{"compound": "alpha-cristobalite SiO2 (101) surface carrying 4.9 × 10¹⁴ single silanols/cm²", "system": "band of the O-H stretch of weakly hydrogen-bonded OH bonded to Si (one mode per cell) at the reacting site before the step Ge-O-H* + Hf(NMe2)4 → Ge-O-Hf(NMe2)3* + HNMe2 (earlier: GeCl4 binds at O-H and loses Cl as HCl, then H2O replaces the grafted group's Cl with OH, releasing HCl (three times)), slab model with a cell area of 1.6 nm²", "method": "r2SCAN+rVV10", "remark": "not checked against measurements", "IR intensity per cell with the field normal to the surface [km/mol]": 2.8}